DFT results

methylated a-SiO2 slab modeling SiOCH, bearing 2.8 Si-CH3 groups and 1.4 OH groups per nm², reaction [CH2O3S]H* + RuO4 → [CH2O3S]ORuO2(OH)* at a full inhibitor layer of methanesulfonic acid (bound by MeSO3H + OH* → CH3SO3* + H2O; 0.7 per nm²), 1.45 nm² supercell
functional: HSE06-D3(BJ)//r2SCAN+rVV10
remark: not checked against measurements; an unconfirmed saddle; one patch of a glass that a learned potential made; the slab may have a lower form
transition-state energy (relative to the separated reactants): 1.03 eV
activation barrier (from the adsorbed state): 1.66 eV

Σ57 (774)[1-10] symmetric tilt grain boundary in bcc W
functional: r2SCAN meta-GGA
shortest W-W distance: 2.46 Å

GaInZnO4 (R3m, no. 160), Li_In center, ordered approximant, 1e20 defects/cc, each with charge -2, excl. free-carrier scattering, directional avg.
functional: HSE06 (partly with r2SCAN force constants) + T-matrix and Boltzmann transport
remark: the same calculation in r2SCAN missed its lab check on dopants that give free carriers; the defect's scattering is probably a little low; the real, disordered material conducts heat much less well; rough, as an atom is too loosely held to be harmonic
lattice thermal conductivity at 300 K (with only the defect's force-constant change): 18.0 W/(m K)

Hf(NH)Cl4 on Hf/N-terminated HfN(100)
functional: rev-vdW-DF2
remark: this method missed its lab check; the program warned about an electronic state
formation energy (against Hf(s), HCl(g), NH3(g) and H2(g)): -11.06 eV

cubic BAs (F-43m), interstitial H next to interstitial H, charge 0, C3v symmetry
functional: RPBE at r2SCAN's lattice
remark: the cell may be too small
bond length H-As (at the defect, 64-site cell, one k-point): 1.522 Å
bond length H-B (the shortest at the defect, 64-site cell, one k-point): 1.194 Å

dissociative ionization of gaseous GaF3(C2H4) by electron impact to give GaF3 + C2H4⁺ + 2 e⁻
functional: B2GP-PLYP-D3(BJ)//ωB97X-D3(BJ)
remark: not checked against measurements
thermochemical threshold energy at 0 K: 10.99 eV

AgCuO2 (C2/m), r2SCAN structure, axes b < c < a
functional: PBEsol + Boltzmann transport with a constant mean free path
remark: the same calculation in r2SCAN missed its lab check; it has a gap, or nearly one, in some functional, so may be no metal; the lattice has imaginary phonons at 295 K in one or more functionals; so anisotropic that a polycrystal's value can lie far from the mean
apparent carrier density from the size of the mean Hall coefficient at 295 K: 1.28 ×10²² cm⁻³
Hall mobility at 295 K per nm of mean free path: 1.15 cm²/(V s)

monoclinic HfO2 (P21/c), C on O's site next to S on O's site, charge 0, on the O site with 3 Hf at 2.04 to 2.14 Å and the O site with 4 Hf at 2.14 to 2.25 Å, atom: S with 1 C at 1.82 Å and 6 Hf at 2.51 to 3.04 Å, part of the defect
functional: r2SCAN ΔSCF
remark: such values missed their lab check, which had only other elements
core-level S 2p binding-energy shift (relative to S on O's site at charge 0): 1.63 eV
initial-state part of the S 2p shift (relative to S on O's site at charge 0): 1.76 eV
final-state (screening) part of the S 2p shift (relative to S on O's site at charge 0): -0.13 eV

tetragonal (P42/nmc) HfO2 doped with 12.5 cation% Ce clustered on neighboring cation sites, variable-cell relaxation to zero stress, Hf28Ce4O64 supercell
functional: r2SCAN+rVV10
remark: this method missed its lab check; the tetragonal cell is distorted, and is tetragonal only on average
energy relative to the polar Pca21 phase: 51.0 meV per formula unit

homogeneous gas-phase silylation step MoCl5 + SiHCl3 → Mo(SiCl3)Cl4 + HCl
functional: ωB97X-D3(BJ)
activation entropy at 298 K and 1 bar (from separated reactants, doublet path): -184.7 J/(mol K)
zero-point contribution to the activation enthalpy (from separated reactants, doublet path): -4.9 kJ/mol

Rh(111) with an adatom, reaction RhCl2(CO)2* → RhCl2(CO)2(g) at the added Rh atom (originally bonded to 3 Rh), 1.55 nm² cell
functional: r2SCAN+rVV10
remark: not checked against measurements; its electronic state is in doubt; r2SCAN+rVV10's magnetism here may be an artefact
desorption energy of the etch product: 5.70 eV

Ge–O bond cleavage in GeF3-OGe(OH)3 (a cluster model of GeO2) by H2O2 in aqueous solution with the reagent's O–O bond left intact, 3 extra explicit H2O, [etchant] = 1 M, associative pathway
functional: PBE0-D3(BJ)/SMD//B3LYP-D4
remark: this method missed its lab check
Gibbs energy barrier at 25 °C (largest rise from the reactants or any minimum reached first): 38.0 kJ/mol
log10 of the Eyring rate per bond in s⁻¹ (25 °C, 1 mol/L of etchant): 6.1